crystal & symmetry & system & experiment & theory & remark & result \\
\hline
tetragonal AgZn2InSe4 & I-42m & - & - & DFT (r2SCAN) & - & mass per unit volume 5.501 g/cm3; mean nearest-neighbor separation 2.508 angstrom; lattice constant a 5.864 angstrom; length of lattice vector c 11.75 angstrom; mean bond length between the Zn site and its 4 nearest neighbours 2.473 angstrom \\
tetragonal Ni5SnSb & P4/mmm & - & - & DFT (r2SCAN) & - & mass per unit volume 9.121 g/cm3; mean nearest-neighbor separation 2.545 angstrom; lattice constant a 3.718 angstrom; length of lattice vector c 7.030 angstrom; average distance from the Ni site to its first coordination shell 2.596 angstrom \\
CsNaPdH2 & I4mm & - & - & DFT (r2SCAN) & - & mass per unit volume 3.893 g/cm3; mean nearest-neighbor separation 2.160 angstrom; lattice constant a 3.947 angstrom; length of lattice vector c 14.48 angstrom; mean bond length between the Na site and its 10 nearest neighbours 3.074 angstrom \\
MgCdV2O7 & C2 & - & - & DFT (r2SCAN) & - & mass per unit volume 4.056 g/cm3; mean nearest-neighbor separation 1.785 angstrom; lattice constant a 6.906 angstrom; cell length b 8.679 angstrom; length of lattice vector c 4.923 angstrom; conventional unit cell angle β 103.4 ° \\
tetragonal Nb4SiGe3Se4 & I-42m & - & - & r²SCAN+D3(BJ) & - & mass per unit volume 6.882 g/cm3; mean nearest-neighbor separation 2.607 angstrom; lattice constant a 4.928 angstrom; length of lattice vector c 18.55 angstrom; average distance between Si and its 8 nearest neighbours 2.554 angstrom; average distance between Ge and its 8 nearest neighbours 2.572 angstrom \\
Sc2Au2SnGe & P-4m2 & - & - & DFT (r2SCAN) & - & mass per unit volume 8.743 g/cm3; mean nearest-neighbor separation 2.740 angstrom; average distance between Sn and its 4 nearest neighbours 2.786 angstrom; average distance between Ge and its 4 nearest neighbours 2.717 angstrom \\
hexagonal CsAlSi & P63/mmc & - & - & DFT (r2SCAN) & - & mass per unit volume 3.179 g/cm3; mean nearest-neighbor separation 2.965 angstrom; lattice constant a 4.257 angstrom; length of lattice vector c 12.51 angstrom; mean bond length between the Cs site and its 12 nearest neighbours 3.978 angstrom \\
trigonal InAl3P3Bi & P3m1 & - & - & DFT (r2SCAN) & - & mass per unit volume 4.236 g/cm3; mean nearest-neighbor separation 2.447 angstrom; lattice constant a 4.083 angstrom; length of lattice vector c 13.51 angstrom; mean bond length between the Bi site and its 4 nearest neighbours 2.650 angstrom \\
monoclinic FeLa2TiO6 & P21/c & - & - & hybrid DFT (HSE06) & - & mass per unit volume 6.379 g/cm3; mean nearest-neighbor separation 2.057 angstrom; lattice constant a 5.580 angstrom; cell length b 5.721 angstrom; length of lattice vector c 9.541 angstrom; conventional unit cell angle β 125.3 ° \\
half-Heusler ZrRhBi & - & (001) plane strained biaxially by +1% & - & DFT (r2SCAN) & - & mass per unit volume 10.07 g/cm3; mean nearest-neighbor separation 2.785 angstrom; shortest bond length from Rh to its first coordination sphere 2.785 angstrom; longest Rh bond length in the first coordination shell 2.785 angstrom; lattice strain perpendicular to the (001) planes -0.858 % \\
rhombohedral Rb4CsH5 & R-3m & - & - & DFT (r2SCAN) & - & mass per unit volume 2.838 g/cm3; mean nearest-neighbor separation 3.026 angstrom; lattice constant a 4.292 angstrom; length of lattice vector c 52.79 angstrom; mean bond length between the Cs site and its 6 nearest neighbours 3.140 angstrom \\
tetragonal BaZrN2 & I-42d & - & - & hybrid DFT (HSE06) & - & mass per unit volume 5.520 g/cm3; mean nearest-neighbor separation 2.241 angstrom; lattice constant a 5.971 angstrom; length of lattice vector c 8.660 angstrom; mean bond length between the Zr site and its 4 nearest neighbours 2.071 angstrom \\
BaTe & Pm-3m & -1.5% biaxial strain in the (001) plane & unstrained BaTe (phase not stated): density = 5.13 g/cm³ (cubic) & DFT (r2SCAN) & - & mass per unit volume 5.920 g/cm3; mean nearest-neighbor separation 3.641 angstrom; shortest bond length from Te to its first coordination sphere 3.641 angstrom; longest Te bond length in the first coordination shell 3.641 angstrom; lattice strain perpendicular to the (001) planes 0.344 % \\
rhombohedral Nd6IrO12 & R-3 & - & - & DFT-PBEsol & doubtful & mass per unit volume 7.826 g/cm3; mean nearest-neighbor separation 2.147 angstrom; lattice constant a 9.913 angstrom; length of lattice vector c 9.347 angstrom; mean bond length between the Nd site and its 7 nearest neighbours 2.352 angstrom \\
trigonal Ta2TiWC2 & P3m1 & - & - & DFT (r2SCAN) & - & mass per unit volume 12.94 g/cm3; mean nearest-neighbor separation 2.149 angstrom; lattice constant a 3.071 angstrom; length of lattice vector c 9.703 angstrom; mean bond length between the Ti site and its 3 nearest neighbours 2.138 angstrom \\
rhombohedral Li2MgCdN2 & R3m & - & - & DFT (r2SCAN) & - & mass per unit volume 4.360 g/cm3; mean nearest-neighbor separation 2.168 angstrom; lattice constant a 3.592 angstrom; length of lattice vector c 18.26 angstrom; mean bond length between the Cd site and its 10 nearest neighbours 2.482 angstrom \\
YFe2P2 & I4/mmm & - & - & DFT (r2SCAN) & - & mass per unit volume 6.353 g/cm3; mean nearest-neighbor separation 2.347 angstrom; lattice constant a 3.796 angstrom; length of lattice vector c 9.525 angstrom; mean bond length between the Fe site and its 4 nearest neighbours 2.189 angstrom \\
trigonal Zr5MoN6 & P-3m1 & - & - & DFT (r2SCAN) & - & mass per unit volume 7.515 g/cm3; mean nearest-neighbor separation 2.262 angstrom; lattice constant a 3.231 angstrom; length of lattice vector c 15.55 angstrom; mean bond length between the Mo site and its 6 nearest neighbours 2.222 angstrom \\
tetragonal Ca2EuZn2Ga & I4/mmm & - & - & DFT-PBEsol & - & mass per unit volume 5.034 g/cm3; mean nearest-neighbor separation 3.122 angstrom; lattice constant a 5.146 angstrom; length of lattice vector c 21.55 angstrom; average distance between Ca and its 8 nearest neighbours 3.141 angstrom; average distance between Eu and its 8 nearest neighbours 3.133 angstrom \\
K2PtCl6-type rubidium hexachlorotitanate & - & - & density = 2.92 g/cm³ (298 K), a = 9.94 Å (K2PtCl6 type (J1_1)) & DFT-PBEsol & - & mass per unit volume 2.950 g/cm3; mean nearest-neighbor separation 2.597 angstrom; lattice constant a 9.904 angstrom; mean bond length between the Ti site and its 6 nearest neighbours 2.337 angstrom \\
Cu2TiBr6 & R-3 & - & - & rVV10 & - & mass per unit volume 4.648 g/cm3; mean nearest-neighbor separation 2.405 angstrom; lattice constant a 6.620 angstrom; length of lattice vector c 18.48 angstrom; mean bond length between the Ti site and its 6 nearest neighbours 2.563 angstrom \\
hexagonal titanium phosphide & P-6m2 & - & TiP (hexagonal, P63/mmc): density = 4.27 g/cm³ (theoretical density) & DFT (r2SCAN) & - & mass per unit volume 4.134 g/cm3; mean nearest-neighbor separation 2.525 angstrom; lattice constant a 3.369 angstrom; length of lattice vector c 3.221 angstrom; mean bond length between the P site and its 6 nearest neighbours 2.525 angstrom \\
tetragonal BaIrRhP2 & I-4m2 & - & - & DFT (r2SCAN) & - & mass per unit volume 8.257 g/cm3; mean nearest-neighbor separation 2.558 angstrom; lattice constant a 3.941 angstrom; length of lattice vector c 12.80 angstrom; mean bond length between the P site and its 4 nearest neighbours 2.351 angstrom \\
tetragonal HfZrC2 & P4/mmm & - & - & DFT-PBEsol & - & mass per unit volume 9.779 g/cm3; mean nearest-neighbor separation 2.319 angstrom; average distance between Zr and its 6 nearest neighbours 2.319 angstrom; average distance between Hf and its 6 nearest neighbours 2.319 angstrom \\